crystal & space group & theory & colour parameter L* & redness (a*) & b* & C* (CIELAB color) \\
\hline
Ca$_3$NiAu & C2/m & r2SCAN & 80 & 0.00 & 5 & 5 \\
La$_5$CoZn$_2$ & Pbam & r2SCAN & 82 & -2 & 1 & 2 \\